Simulation summary

CaIr5Zn7 (Imm2) by r2SCAN meta-GGA → average volume of calcium atoms by Bader partitioning 12.7 Å^3, average volume of iridium atoms by Bader partitioning 20.0 Å^3, average volume of zinc atoms by Bader partitioning 13.0 Å^3
Ra$_2$GaHP$_4$O$_{14}$ (P$\bar{1}$, #2) by r2SCAN meta-GGA → average volume of radium atoms by Bader partitioning 28.2 Å^3, average volume of gallium atoms by Bader partitioning 6.7 Å^3, average volume of hydrogen atoms by Bader partitioning 1.1 Å^3, average volume of phosphorus atoms by Bader partitioning 2.8 Å^3, average volume of oxygen atoms by Bader partitioning 15.3 Å^3